Computed values

compound; symmetry; functional; elastic tensor component C44 [GPa]; VRH Poisson's ratio; vL (polycrystal) [km s⁻¹]; speed of sound (shear waves, polycrystal) [km s⁻¹]; θD^el [K]
Cu2AgNi; P-3m1; PET-OMat-S (machine-learned potential); 37.29; 0.347; 4.617; 2.232; 316.6